polar o-ZrO₂ with 6.25% of the cations replaced by In and 1.56% of the O sites left vacant as compensation, (111) film at 0% biaxial strain, one quasi-random Zr30In2O63 cell, uniform polarization reversal with oxygen crossing the cation planes, through Pbcm; DFT (LDA) (remark: the same calculation in r2SCAN+rVV10 missed its lab check; real films switch at far lower fields); Ec (intrinsic, max. path slope, forward): 17.2 MV/cm; Ec,int from the path's maximum slope, backward direction: 16.1 MV/cm